Relaxed structures from a DFT study of interstitial Ga at the perfect screw dislocation in Si (Fd-3m)

They can include metastable forms and reference structures, such as a clean host or a free molecule. Learned potentials proposed many of the starting structures, and made any amorphous part.

The defect in the dipole's cell (GaSi576, charge +1), relaxed in r2SCAN:
577
Lattice="20.3435 -18.8596 1.9249 19.8426 18.8596 -1.9245 0 0 15.3992" pbc="T T T"
Si 28.893 9.814 -0.975
Si 26.661 9.068 -0.751
Si 13.284 8.964 -0.683
Si 24.438 5.928 -0.556
Si 13.278 6.609 -0.623
Si 24.411 13.011 -0.586
Si 17.761 5.877 -0.462
Si 19.978 6.685 -0.459
Si 19.972 9.041 -0.496
Si 15.504 9.77 -0.546
Si 22.193 9.846 -0.546
Si 15.505 12.128 -0.506
Si 22.189 12.204 -0.488
Si 17.722 12.934 -0.438
Si 17.787 3.523 -0.324
Si 17.701 15.289 -0.3
Si 19.912 16.106 -0.287
Si 13.566 -0.453 0.049
Si 15.73 0.364 -0.029
Si 39.057 0.388 0.011
Si 19.848 18.457 -0.04
Si 26.66 -0.417 0.079
Si 32.517 0.336 0.083
Si 5.596 0.441 0.081
Si 24.628 -3.524 0.426
Si 13.501 -2.811 0.359
Si 5.485 2.784 0.36
Si 34.515 3.48 0.387
Si 32.283 2.673 0.509
Si 11.317 -3.702 0.641
Si 26.861 -2.747 0.597
Si 7.717 3.505 0.611
Si 11.306 -6.02 0.711
Si 7.71 5.879 0.709
Si 30.017 6.636 0.806
Si 29.144 -9.042 0.931
Si 29.151 -6.678 0.863
Si 30.015 9.005 0.897
Si 9.055 -6.686 1.033
Si 9.927 9.007 0.984
Si 28.712 -0.247 1.109
Si 27.791 3.468 1.06
Si 27.792 5.853 1.064
Si 9.925 6.645 1.057
Si 31.385 -5.966 1.229
Si 12.169 9.73 1.214
Si 25.543 9.853 1.211
Si 31.382 -3.612 1.341
Si 14.408 5.843 1.349
Si 25.544 12.217 1.287
Si 6.762 -2.664 1.375
Si 12.202 2.677 1.352
Si 16.63 6.644 1.439
Si 23.32 6.706 1.382
Si 16.626 9.001 1.395
Si 23.318 9.064 1.358
Si 18.845 9.806 1.43
Si 14.39 12.898 1.417
Si 4.543 -3.486 1.496
Si 25.562 2.747 1.481
Si 14.423 3.485 1.492
Si 21.1 5.906 1.471
Si 18.838 12.162 1.479
Si 21.055 12.969 1.462
Si 33.598 -2.814 1.572
Si 10.283 -0.55 1.603
Si 18.908 2.736 1.633
Si 21.118 3.55 1.601
Si 21.028 15.323 1.608
Si 23.308 -0.401 1.941
Si 2.195 0.417 1.907
Si 12.402 0.353 1.883
Si 18.981 0.385 1.898
Si 25.471 0.404 1.896
Si 33.601 -0.472 1.959
Si 16.775 -0.433 1.952
Si 6.675 -0.34 2.028
Si 35.784 0.363 1.973
Si 19.157 -16.12 2.18
Si 21.369 -15.305 2.201
Si 21.263 -3.55 2.219
Si 16.827 -2.786 2.187
Si 21.347 -12.951 2.332
Si 19.082 -6.704 2.341
Si 14.614 -3.592 2.289
Si 23.47 -2.741 2.28
Si 35.66 2.71 2.263
Si 4.36 3.573 2.286
Si 16.883 -12.218 2.369
Si 23.566 -12.15 2.41
Si 16.873 -9.861 2.419
Si 23.565 -9.792 2.446
Si 19.095 -9.059 2.381
Si 14.627 -5.948 2.417
Si 21.299 -5.902 2.357
Si 14.658 -13.018 2.455
Si 25.792 -6.634 2.533
Si 10.153 -2.774 2.509
Si 12.408 -9.102 2.61
Si 25.786 -8.989 2.588
Si 12.411 -6.75 2.622
Si 28.052 -3.508 2.634
Si 31.152 3.477 2.553
Si 28.035 -5.877 2.732
Si 8.812 2.865 2.658
Si 31.146 5.844 2.676
Si 8.709 0.56 2.934
Si 28.893 9.816 2.873
Si 7.934 -5.867 3.024
Si 28.896 2.849 3.019
Si 32.527 -6.788 3.149
Si 7.945 -3.498 3.15
Si 11.059 5.844 3.051
Si 26.676 6.659 3.053
Si 26.671 9.033 3.083
Si 11.06 3.478 3.187
Si 13.286 6.62 3.241
Si 13.285 8.977 3.185
Si 30.265 -2.781 3.255
Si 28.71 0.545 3.289
Si 24.443 5.917 3.292
Si 15.507 9.772 3.309
Si 22.19 9.839 3.299
Si 24.407 13.002 3.25
Si 24.453 3.561 3.413
Si 17.754 5.869 3.386
Si 19.973 6.678 3.387
Si 19.969 9.034 3.351
Si 15.505 12.127 3.351
Si 22.186 12.196 3.358
Si 17.721 12.936 3.418
Si 34.723 -3.607 3.483
Si 3.394 -2.717 3.48
Si 15.56 2.698 3.475
Si 22.236 2.763 3.54
Si 17.775 3.512 3.522
Si 36.933 -2.789 3.573
Si 17.699 15.291 3.558
Si 19.909 16.108 3.571
Si 3.24 -0.377 3.822
Si 36.924 -0.437 3.838
Si 15.602 0.355 3.829
Si 22.247 0.416 3.834
Si 13.378 -0.461 3.93
Si 20.069 -0.408 3.858
Si 26.635 -0.378 3.858
Si 5.406 0.436 3.899
Si 32.516 0.363 3.924
Si 39.114 0.387 3.86
Si 19.852 18.457 3.851
Si 22.493 -16.093 4.101
Si 18.034 -15.339 4.137
Si 17.939 -3.574 4.129
Si 20.147 -2.759 4.111
Si 13.487 -2.805 4.207
Si 5.472 2.794 4.211
Si 34.53 3.493 4.247
Si 18.01 -12.985 4.274
Si 24.687 -12.933 4.338
Si 20.229 -12.18 4.267
Si 20.218 -9.825 4.309
Si 15.749 -6.729 4.33
Si 22.428 -6.669 4.307
Si 17.966 -5.928 4.258
Si 24.617 -3.511 4.265
Si 30.435 -0.602 4.293
Si 13.536 -12.245 4.425
Si 15.753 -9.086 4.36
Si 22.44 -9.025 4.355
Si 24.651 -5.868 4.412
Si 26.835 -2.702 4.408
Si 32.309 2.69 4.387
Si 26.91 -12.156 4.512
Si 13.534 -9.891 4.491
Si 26.911 -9.802 4.529
Si 11.263 -5.906 4.546
Si 11.256 -3.529 4.454
Si 7.657 3.682 4.498
Si 7.67 6.001 4.575
Si 29.154 -6.701 4.718
Si 30.015 6.655 4.663
Si 30.018 9.018 4.744
Si 29.142 -9.057 4.78
Si 9.932 9.016 4.836
Si 9.049 -6.677 4.886
Si 9.923 6.66 4.904
Si 31.406 -6.041 5.044
Si 27.769 3.561 5.029
Si 27.784 5.917 4.975
Si 25.537 9.853 5.037
Si 31.416 -3.722 5.128
Si 12.163 9.762 5.081
Si 25.534 12.213 5.126
Si 6.771 -2.695 5.194
Si 12.213 2.647 5.231
Si 14.41 5.826 5.203
Si 23.316 6.706 5.225
Si 16.628 8.996 5.247
Si 23.315 9.063 5.202
Si 4.55 -3.501 5.334
Si 21.096 5.907 5.317
Si 16.631 6.637 5.292
Si 18.849 9.804 5.28
Si 18.845 12.161 5.329
Si 14.385 12.907 5.271
Si 21.064 12.971 5.31
Si 33.597 -2.816 5.407
Si 25.553 2.79 5.356
Si 14.433 3.465 5.351
Si 21.114 3.553 5.446
Si 8.689 0.531 5.454
Si 18.902 2.737 5.478
Si 21.04 15.328 5.456
Si 6.569 -0.372 5.733
Si 18.953 0.386 5.736
Si 25.546 0.448 5.724
Si 33.672 -0.458 5.753
Si 16.767 -0.435 5.761
Si 23.363 -0.382 5.783
Si 2.208 0.418 5.814
Si 35.838 0.361 5.797
Si 12.302 0.322 5.879
Si 19.167 -16.123 6.026
Si 21.378 -15.312 6.048
Si 16.819 -2.785 6.03
Si 14.61 -3.594 6.135
Si 21.27 -3.539 6.07
Si 23.48 -2.723 6.127
Si 35.679 2.704 6.107
Si 4.359 3.574 6.142
Si 21.354 -12.957 6.181
Si 16.885 -12.209 6.221
Si 19.097 -9.053 6.233
Si 19.085 -6.698 6.194
Si 21.303 -5.894 6.208
Si 14.664 -13.011 6.315
Si 23.573 -12.157 6.261
Si 16.875 -9.854 6.272
Si 23.563 -9.803 6.295
Si 14.628 -5.948 6.258
Si 12.406 -9.087 6.433
Si 25.79 -9.025 6.431
Si 12.406 -6.731 6.425
Si 25.781 -6.665 6.373
Si 28.003 -3.528 6.437
Si 8.821 2.753 6.365
Si 31.126 3.486 6.406
Si 10.164 -2.884 6.501
Si 31.137 5.856 6.528
Si 28.008 -5.89 6.567
Si 30.398 -0.623 6.736
Si 28.889 9.823 6.722
Si 10.267 -0.579 6.781
Si 7.918 -5.866 6.877
Si 28.89 2.791 6.936
Si 11.042 5.843 6.894
Si 26.637 6.753 6.903
Si 26.65 9.095 6.933
Si 32.511 -6.745 7.026
Si 7.916 -3.5 7.026
Si 30.251 -2.926 6.975
Si 11.029 3.475 7.01
Si 13.285 8.964 7.027
Si 24.429 5.942 7.146
Si 13.279 6.607 7.083
Si 22.196 9.844 7.148
Si 24.413 13.011 7.099
Si 17.764 5.876 7.239
Si 19.982 6.683 7.24
Si 19.975 9.039 7.202
Si 15.504 9.771 7.157
Si 15.504 12.129 7.198
Si 22.192 12.202 7.209
Si 34.71 -3.598 7.329
Si 3.413 -2.715 7.321
Si 15.582 2.703 7.336
Si 24.431 3.589 7.272
Si 17.722 12.934 7.265
Si 36.92 -2.785 7.427
Si 22.224 2.773 7.392
Si 17.791 3.522 7.378
Si 17.699 15.289 7.402
Si 19.91 16.106 7.415
Si 32.409 0.314 7.631
Si 3.373 -0.374 7.688
Si 20.048 -0.404 7.7
Si 26.606 -0.386 7.686
Si 36.88 -0.436 7.707
Si 15.736 0.364 7.68
Si 22.239 0.422 7.662
Si 39.068 0.387 7.722
Si 19.843 18.457 7.673
Si 13.57 -0.451 7.753
Si 5.598 0.442 7.784
Si 28.711 0.578 7.799
Si 22.491 -16.089 7.962
Si 18.046 -15.336 7.984
Si 17.937 -3.566 7.978
Si 20.146 -2.753 7.96
Si 18.015 -12.983 8.12
Si 20.233 -12.179 8.113
Si 17.962 -5.921 8.109
Si 24.624 -3.511 8.106
Si 13.504 -2.81 8.06
Si 5.485 2.786 8.061
Si 34.525 3.477 8.079
Si 24.69 -12.931 8.198
Si 20.221 -9.824 8.157
Si 15.752 -9.079 8.211
Si 22.442 -9.023 8.203
Si 15.743 -6.723 8.182
Si 22.431 -6.667 8.155
Si 26.84 -2.702 8.244
Si 32.303 2.655 8.193
Si 13.527 -12.224 8.274
Si 13.523 -9.861 8.338
Si 24.652 -5.869 8.252
Si 11.319 -3.699 8.341
Si 7.717 3.507 8.312
Si 26.905 -12.134 8.411
Si 26.907 -9.785 8.407
Si 11.307 -6.017 8.41
Si 7.71 5.882 8.409
Si 30.016 6.684 8.511
Si 29.144 -9.047 8.631
Si 29.145 -6.686 8.557
Si 30.023 9.041 8.597
Si 9.055 -6.68 8.73
Si 9.926 9.013 8.685
Si 27.739 3.717 8.817
Si 27.757 6.034 8.8
Si 9.925 6.649 8.759
Si 31.366 -5.934 8.906
Si 12.161 9.757 8.911
Si 25.533 9.883 8.899
Si 31.358 -3.57 8.995
Si 25.54 12.237 8.979
Si 6.764 -2.665 9.072
Si 12.204 2.678 9.053
Si 14.411 5.842 9.051
Si 16.632 6.645 9.14
Si 23.315 6.718 9.084
Si 16.628 9.002 9.096
Si 23.316 9.075 9.059
Si 18.849 9.806 9.129
Si 14.379 12.911 9.114
Si 4.545 -3.486 9.188
Si 25.566 2.811 9.187
Si 14.425 3.485 9.194
Si 21.099 5.91 9.174
Si 18.841 12.161 9.18
Si 21.059 12.967 9.16
Si 33.58 -2.81 9.257
Si 10.285 -0.548 9.301
Si 18.912 2.737 9.339
Si 21.121 3.554 9.308
Si 21.029 15.321 9.307
Si 25.484 0.455 9.532
Si 33.493 -0.466 9.565
Si 23.326 -0.376 9.624
Si 2.192 0.417 9.615
Si 12.404 0.355 9.586
Si 18.986 0.39 9.626
Si 35.711 0.359 9.636
Si 16.781 -0.43 9.668
Si 6.678 -0.34 9.728
Si 19.164 -16.12 9.879
Si 21.373 -15.304 9.902
Si 21.276 -3.537 9.918
Si 16.833 -2.782 9.892
Si 21.349 -12.95 10.032
Si 19.088 -6.698 10.04
Si 14.62 -3.585 9.991
Si 23.486 -2.718 9.968
Si 35.666 2.707 9.95
Si 4.36 3.575 9.988
Si 16.885 -12.216 10.066
Si 23.567 -12.149 10.111
Si 16.876 -9.858 10.118
Si 23.564 -9.791 10.145
Si 19.098 -9.054 10.081
Si 14.633 -5.939 10.117
Si 21.306 -5.892 10.055
Si 14.661 -13.019 10.15
Si 25.784 -6.633 10.223
Si 10.155 -2.77 10.208
Si 28.746 0.637 10.219
Si 31.161 3.507 10.215
Si 12.416 -9.082 10.309
Si 25.783 -8.987 10.286
Si 12.418 -6.735 10.322
Si 28.017 -3.508 10.282
Si 28.019 -5.874 10.413
Si 8.812 2.866 10.358
Si 31.159 5.87 10.362
Si 8.711 0.56 10.633
Si 28.897 2.921 10.646
Si 28.895 9.84 10.577
Si 7.935 -5.861 10.723
Si 11.059 5.847 10.75
Si 32.508 -6.751 10.839
Si 7.947 -3.494 10.849
Si 26.637 6.784 10.763
Si 26.651 9.122 10.793
Si 30.218 -2.779 10.897
Si 11.06 3.481 10.886
Si 13.285 6.628 10.936
Si 13.282 8.988 10.876
Si 24.439 5.947 11
Si 15.505 9.779 11.006
Si 22.191 9.842 11.002
Si 15.5 12.136 11.045
Si 24.409 13.001 10.956
Si 24.456 3.589 11.118
Si 17.755 5.87 11.088
Si 19.973 6.681 11.09
Si 19.97 9.036 11.053
Si 22.187 12.198 11.059
Si 17.719 12.94 11.113
Si 34.71 -3.591 11.173
Si 3.396 -2.721 11.178
Si 15.562 2.698 11.176
Si 22.248 2.775 11.25
Si 17.777 3.515 11.225
Si 36.921 -2.784 11.268
Si 17.694 15.296 11.252
Si 19.905 16.108 11.268
Si 26.816 -0.316 11.362
Si 30.289 -0.479 11.475
Si 3.243 -0.38 11.523
Si 36.854 -0.432 11.523
Si 15.602 0.358 11.537
Si 19.834 18.458 11.539
Si 13.378 -0.457 11.634
Si 20.125 -0.396 11.577
Si 5.407 0.436 11.599
Si 22.324 0.429 11.555
Si 32.457 0.362 11.592
Si 39.067 0.385 11.556
Si 22.493 -16.093 11.804
Si 18.038 -15.341 11.833
Si 17.957 -3.564 11.832
Si 20.17 -2.748 11.816
Si 13.49 -2.8 11.909
Si 5.473 2.794 11.911
Si 34.541 3.498 11.928
Si 18.011 -12.984 11.97
Si 24.688 -12.931 12.038
Si 20.231 -12.176 11.966
Si 20.223 -9.818 12.008
Si 15.758 -6.719 12.03
Si 22.442 -6.652 12.005
Si 17.977 -5.918 11.959
Si 24.647 -3.476 11.954
Si 32.323 2.701 12.039
Si 13.546 -12.228 12.117
Si 15.762 -9.075 12.058
Si 22.446 -9.013 12.055
Si 24.667 -5.843 12.106
Si 26.868 -2.641 12.064
Si 26.911 -12.15 12.212
Si 13.543 -9.876 12.188
Si 26.911 -9.794 12.228
Si 11.268 -5.893 12.246
Si 11.258 -3.521 12.155
Si 7.657 3.684 12.197
Si 7.67 6.003 12.274
Si 29.143 -6.678 12.409
Si 30.034 6.68 12.352
Si 30.03 9.036 12.442
Si 29.14 -9.041 12.479
Si 9.93 9.025 12.532
Si 9.053 -6.659 12.589
Si 27.776 3.691 12.621
Si 27.782 6.013 12.627
Si 9.922 6.666 12.601
Si 31.387 -5.989 12.735
Si 31.403 -3.652 12.793
Si 12.16 9.776 12.771
Si 25.533 9.869 12.767
Si 25.532 12.224 12.844
Si 6.772 -2.695 12.895
Si 12.211 2.648 12.93
Si 14.409 5.829 12.898
Si 23.313 6.713 12.934
Si 16.627 8.999 12.943
Si 23.313 9.07 12.911
Si 4.551 -3.502 13.035
Si 25.609 2.835 13.042
Si 14.431 3.467 13.048
Si 21.095 5.91 13.021
Si 16.629 6.64 12.99
Si 18.848 9.807 12.979
Si 18.843 12.164 13.026
Si 14.382 12.913 12.968
Si 21.063 12.973 13.01
Si 33.592 -2.807 13.107
Si 21.116 3.555 13.15
Si 8.689 0.531 13.153
Si 18.906 2.739 13.18
Si 21.039 15.329 13.153
Si 6.571 -0.372 13.432
Si 18.973 0.388 13.436
Si 25.802 0.491 13.35
Si 33.575 -0.459 13.459
Si 16.782 -0.432 13.461
Si 23.539 -0.35 13.486
Si 2.198 0.415 13.507
Si 35.765 0.359 13.499
Ga 29.378 0.541 13.548
Si 12.296 0.323 13.579
Si 19.159 -16.123 13.727
Si 21.373 -15.314 13.749
Si 16.826 -2.781 13.729
Si 14.616 -3.589 13.834
Si 21.305 -3.517 13.773
Si 23.53 -2.7 13.831
Si 35.661 2.705 13.806
Si 4.357 3.573 13.841
Si 21.352 -12.958 13.88
Si 16.89 -12.204 13.918
Si 19.104 -9.044 13.933
Si 19.099 -6.686 13.894
Si 21.321 -5.877 13.907
Si 14.67 -13.004 14.005
Si 23.572 -12.155 13.96
Si 16.882 -9.847 13.97
Si 23.565 -9.798 13.994
Si 14.635 -5.941 13.957
Si 12.415 -9.074 14.13
Si 25.793 -9.018 14.131
Si 12.412 -6.72 14.123
Si 25.785 -6.654 14.072
Si 28.004 -3.493 14.134
Si 8.821 2.753 14.064
Si 31.175 3.496 14.053
Si 10.162 -2.882 14.202
Si 31.157 5.863 14.215
Si 28.009 -5.869 14.268
Si 28.929 2.767 14.377
Si 10.264 -0.578 14.482
Si 7.918 -5.862 14.583
Si 11.042 5.844 14.591
Si 26.657 6.714 14.616
Si 32.504 -6.728 14.713
Si 7.915 -3.497 14.729
Si 30.262 -2.987 14.7
Si 11.028 3.476 14.707
Si 34.709 -3.592 15.03
Si 3.413 -2.718 15.022
Si 15.578 2.704 15.032
Si 24.448 3.572 14.966
Si 36.92 -2.782 15.125
Si 22.235 2.77 15.089
Si 30.484 -0.756 15.239
Si 22.307 0.419 15.34
Si 3.372 -0.375 15.381
Si 20.093 -0.402 15.385
Si 36.865 -0.432 15.394
Si 22.488 -16.091 15.661
Si 18.034 -15.341 15.685
Si 17.943 -3.562 15.674
Si 20.156 -2.751 15.655
Si 18.01 -12.986 15.819
Si 20.229 -12.181 15.812
Si 17.967 -5.917 15.807
Si 24.689 -12.931 15.897
Si 20.22 -9.826 15.856
Si 15.757 -9.075 15.909
Si 22.442 -9.025 15.903
Si 15.748 -6.719 15.88
Si 22.432 -6.669 15.857
Si 13.541 -12.217 15.968
Si 13.529 -9.856 16.035
Si 24.657 -5.88 15.96
Si 26.905 -12.133 16.11
Si 26.908 -9.783 16.106
